N on O's site in amorphous InGaZnO4 (cooled at 270 K/ps), at an O site originally bonded to Ga at 1.88 Å, In at 2.08 Å, Zn at 2.28 Å, In at 2.36 Å by DD-PBE0 (remark: a learned potential made the glass; not checked against measurements, and a related check on crystals missed; a single hole may be bound too weakly; one site in one model) -> trap depth Ec − Et (0/−) 1.54 eV, acceptor ionization energy (0/−) 2.04 eV